Calculated properties

PBEsol gives the neutral V_Si defect (site 2 of 2) in SnSi3Ge4 [Pmm2, orthorhombic] (32 atoms/cell) a theoretical gap between filled and empty levels of 0.000 eV.

PBEsol gives SnSiGe2 [R3m, rhombohedral] a density of states within about 0.4 eV of the Fermi level of 0.079 states/eV per atom.

PBE gives a (11-20)-oriented film of AlN (t ≈ 8 Å, outermost Al atoms replaced with Ga) a mean distance to the nearest neighbour of 1.872 Å, a height between the outermost atoms of 6.352 Å and a distance from a replaced site to the nearest atom of the rest of the film of 1.849 Å.

PBE predicts that a (001)-oriented film of LaSe (t ≈ 9 Å, outermost La atoms replaced with Gd) has a largest spin moment on one atom of 6.630 μB.

HSE06@PBE predicts that a (11-20)-oriented HgZnS2 surface [P3m1, trigonal] (3.9 Å thick) has a theoretical band gap of 3.2 eV.

HSE06 predicts that Si3Ge3N8 [Pm, monoclinic] (remark: doubtful: it includes the strain energy of another functional's geometry) has an energy of mixing from Ge3N4 and Si3N4 in the P63/m structure of 14.66 meV/atom.

AM05 gives a (1 0 1)-oriented Nb4CoSi surface [P4/mcc, tetragonal] (3.9 Å thick) a density of states within about 0.2 eV of the Fermi level of 1.066 states/eV per atom.

PBE gives beta-Cu2HgI4 [I-42m] an energy of formation of -0.3 eV per atom.

LDA gives a (0 1 0)-oriented WMo surface [Cmme, orthorhombic] (8.9 Å thick) a density of states within about 0.2 eV of the Fermi level of 0.821 states/eV per atom.

vdW-DF predicts that Zr10Al3Sb3 [P-62m, hexagonal] has a density of states within about 0.4 eV of the Fermi level of 0.662 states/eV per atom.

PBE predicts that a (0 0 1)-oriented MnP-type NiSi surface (5.6 Å thick) has a density of states within about 0.2 eV of the Fermi level of 0.639 states/eV per atom.

LDA gives a (1 1 0)-oriented face-centered cubic Pd surface (8.4 Å thick) a work function of 5.2 eV. Experimentally, the (110) surface of Pd (Fm-3m) has a work function of 5.07 eV (single crystal, (110) face, recommended from several methods).